{"compound": "rhombohedral Sn3Te4", "space_group": "R-3m", "system": "neutral tellurium self-interstitial, 28-atom simulation cell", "method": "r2SCAN+rVV10", "DOS within ~0.4 eV of EF [states/eV per atom]": 0.419}
{"compound": "cubic HfFe2Ge", "space_group": "Fm-3m", "method": "PBEsol", "remark": "without LO-TO splitting", "top zone-centre optical mode [cm^-1]": 275}
{"compound": "tetragonal ScAuAg(110)", "space_group": "I4mm", "system": "thickness t = 12.4 Å", "method": "TM", "DOS within ~0.2 eV of EF [states/eV per atom]": 0.542}
{"compound": "Zr5SnGe2", "space_group": "Fmmm", "system": "Ga substituting for Sn, 1 in 4", "method": "r2SCAN-L", "DOS within ~0.4 eV of EF [states/eV per atom]": 0.974}
{"compound": "trigonal SrPb2Te3(10-10)", "space_group": "P-3m1", "system": "thickness t = 11.9 Å", "method": "SOGGA", "calculated energy band gap [eV]": 0.60}
{"compound": "tetragonal Y4NbN5", "space_group": "I4", "method": "PET-OMat-S (machine-learned potential)", "elastic constant C44 [GPa]": 115.6, "νH": 0.213, "vL (polycrystal) [km/s]": 7.326, "polycrystalline shear wave velocity [km/s]": 4.423, "Debye temperature from elastic constants [K]": 608.6}
{"compound": "TiNb4TaC6", "space_group": "P1", "system": "neutral Nb vacancy (site 1 of 4), 36-atom cell", "method": "r2SCAN+SOC", "DOS within ~0.4 eV of EF [states/eV per atom]": 0.288}
{"compound": "orthorhombic SnSeTe(010)", "space_group": "Pnma", "system": "thickness t = 8.1 Å", "method": "r2SCAN", "ionization potential [eV]": 5.06}
{"compound": "tetragonal Mg2ZrFeRh4", "space_group": "P4/mmm", "method": "SOGGA", "DOS within ~0.4 eV of EF [states/eV per atom]": 0.377, "spin polarisation of the electronic states near the Fermi level [%]": -6.05, "max. atomic spin moment ms [μ_B]": 3.207}
{"compound": "orthorhombic IrGe", "space_group": "Pnma", "method": "HSE03", "DOS within ~0.2 eV of EF [states/eV per atom]": 0.455}
{"compound": "Fe6Co4PtNi", "space_group": "Amm2", "system": "Al substituting for Co (next to 5 Co, 8 Fe and 1 Ni), 1 in 12", "method": "BEEF-vdW", "DOS within ~0.4 eV of EF [states/eV per atom]": 0.913, "spin polarisation of the electronic states near the Fermi level [%]": -58.22, "cell spin magnetic moment [μ_B]": 67.5, "max. atomic spin moment ms [μ_B]": 2.691}
{"compound": "rhombohedral Mg2Au4AgAl", "space_group": "R-3m", "system": "neutral magnesium-on-aluminum antisite, 32-atom simulation cell", "method": "r2SCAN+SOC", "DOS within ~0.4 eV of EF [states/eV per atom]": 0.247}